Q: What does LAK on r2SCAN geometries give for an In atom (bonded to 6 O; to 5 O without the defect; 3.76 Å from the defect) at an O vacancy holding one H (charge -1; as H on metal; the missing O was bonded to 1 In, 1 Ga and 2 Zn; nearest metals Zn at 2.0 Å, In at 2.1 Å, Zn at 2.3 Å, Ga at 2.4 Å and Zn at 2.9 Å) in In-Ga-Zn oxide (amorphous, 5:1:6 metal atomic ratio) (remark: such values missed their lab check, which had only other elements; a learned potential made the glass; it may ionize in a larger cell; metals trap two of the electrons, and in HSE06 such forms are almost never as stable as charge +1; the sign means little, as η is near 1)?
A: The quadrupole coupling constant C_Q of ¹¹⁵In is -171 MHz.

Task: estimate the r2SCAN result for an In atom (bonded to 5 O at 2.10 to 2.21 Å) in InGaZnO₄ in the amorphous state (defect-free, quenched sample 5) (remark: such values missed their lab check, which had only other elements; a learned potential made the glass).
Answer: quadrupole coupling constant C_Q of ¹¹⁵In 126 MHz and asymmetry parameter η of the electric field gradient tensor 0.38